Formula  Symmetry  Case  Functional  Surface energy per unit area [J m⁻²]
TiTaNbRu$_3$  P4mm  (110) face, film thickness 8.6 Å  PET-MAD-S 1.6 (machine-learned potential)  2.38